First-principles data

Compound	Symmetry	System	Method	Calculated band gap [eV]	experimental value
ordered Ga$_{1.5}$In$_{0.5}$O$_{3}$	No. 8	at 5 GPa	HSE06@PBE	3.55	Ga1.5In0.5O3 (alloy): band gap 4.55 eV (film)